Simulation summary

formula; system; functional; remark; total ionization cross section at an incident electron energy of 50 eV [Å²]; total ionization cross section at an incident electron energy of 70 eV [Å²]; total ionization cross section at an incident electron energy of 100 eV [Å²]; total ionization cross section at an incident electron energy of 200 eV [Å²]; total ionization cross section at an incident electron energy of 500 eV [Å²]; total ionization cross section at an incident electron energy of 1000 eV [Å²]
gaseous BCl2(NH3); name: amminedichloroboron; binary-encounter-Bethe (BEB) theory on G0W0 levels//ωB97X-D3(BJ); not checked against measurements; 12.5; 12.9; 12.2; 9.37; 5.35; 3.21
gaseous Hf(allyl)(NMe2)3; name: (allyl)tris(dimethylamido)hafnium; binary-encounter-Bethe (BEB) theory on Hartree-Fock orbitals with an ωB97M-V threshold; not checked against measurements; 33.0; 35.0; 34.2; 27.2; 16.0; 9.67
gaseous SiMe2(SH); name: dimethyl(sulfanyl)silicon; binary-encounter-Bethe (BEB) theory on G0W0 levels//ωB97X-D3(BJ); not checked against measurements; 14.2; 14.5; 13.6; 10.2; 5.76; 3.43
gaseous Rh(allyl)3; name: tris(allyl)rhodium; binary-encounter-Bethe (BEB) theory on G0W0 levels//ωB97X-D3(BJ); not checked against measurements; 31.7; 33.0; 31.8; 25.0; 14.6; 8.84
gaseous NiCp; name: (cyclopentadienyl)nickel; binary-encounter-Bethe (BEB) theory on G0W0 levels//ωB97X-D3(BJ); not checked against measurements; 15.3; 16.4; 16.4; 13.9; 8.81; 5.54
gaseous Nb(NH2)4; name: tetraamidoniobium; binary-encounter-Bethe (BEB) theory on G0W0 levels//ωB97X-D3(BJ); not checked against measurements; 17.4; 18.2; 17.7; 14.0; 8.26; 5.01
gaseous HfMe(NMe2)2; name: bis(dimethylamido)(methyl)hafnium; binary-encounter-Bethe (BEB) theory on G0W0 levels//ωB97X-D3(BJ); not checked against measurements; 25.9; 26.9; 25.8; 20.1; 11.7; 7.03
gaseous BH(OtBu); name: (tert-butoxo)hydridoboron; binary-encounter-Bethe (BEB) theory on G0W0 levels//ωB97X-D3(BJ); not checked against measurements; 14.3; 15.3; 14.9; 11.9; 6.99; 4.24
gaseous FeCp(NH2); name: amido(cyclopentadienyl)iron; binary-encounter-Bethe (BEB) theory on G0W0 levels//ωB97X-D3(BJ); not checked against measurements; 17.5; 18.7; 18.4; 15.2; 9.24; 5.71